Calculated properties

crystal; space group; system; method; remark; result
(112) tetragonal CaBiS₂F surface; P4/nmm, No. 129; top layer S (out of CaS), then Bi, half a plane of F, S, Ca (out of CaS) and CaS, from the bulk band edges; HSE06; -; ionization potential 5.1 eV
(100) cubic In₃(PO₄)₂ surface; I4̄3d, No. 220; top layer half a plane of O, then P, 2 O, 3 In, 2 O, P, 4 O and P; r2SCAN; -; outer atoms move out from slab middle (O) -0.04 Å
monoclinic MnOF₂; P2₁/c, No. 14; -; r2SCAN; -; computed least direct gap 0.74 eV
monoclinic Ba₆Te₃SeS₂; C2/m, No. 12; Te vacancy defect, at (0, 0, 0), Wyckoff 2a; r2SCAN+rVV10 with HSE06 band edges; further charges may be stable; "unpaired electrons (charge +2) 0.00; unpaired electrons (charge +1) 1"